Boltzmann equation in r2SCAN+rVV10 run on SnP₂S₆ [No. 146] finished: share of the lattice thermal conductivity that is tunnelling between modes at 300 K by the Boltzmann equation in r2SCAN = 1.19 %, ratio of the best direction's lattice thermal conductivity to the worst's at 300 K by the Boltzmann equation in r2SCAN = 4.98, lattice thermal conductivity in r2SCAN with dispersion forces at 300 K in the worst direction = 1.52 W/(m K), mean width of the phonons, as a share of their frequency, in r2SCAN with dispersion forces at 300 K = 1.2 %, mean lattice thermal conductivity at 300 K by the Boltzmann equation in r2SCAN = 5.55 W/(m K)